r²SCAN run on amorphous InGaZnO4, In atom (neighbours O at 2.15, 2.16, 2.20, 2.21, 2.26 and 2.35 Å; nearest metal Zn at 3.16 Å; 5.27 Å from the defect) at an O vacancy (charge +1; the missing O was bonded to 2 In and 2 Zn; nearest metals Zn at 1.9 Å, In at 2.1 Å, In at 2.4 Å, Ga at 3.0 Å and Zn at 3.4 Å) (remark: not checked against measurements; a learned potential made the glass; it may ionize in a larger cell; this method's Ga and In couplings were 30 to 70% too small in two measured radicals; the isotropic part lacks core polarization; this form is never the stable one in HSE06) finished: ¹¹⁵In isotropic hyperfine coupling constant = 91.1 MHz, principal value of A(¹¹⁵In) with the smallest magnitude = 90.3 MHz, intermediate-magnitude principal value of the ¹¹⁵In hyperfine tensor = 90.5 MHz, ¹¹⁵In hyperfine coupling tensor principal component (largest in magnitude) = 92.5 MHz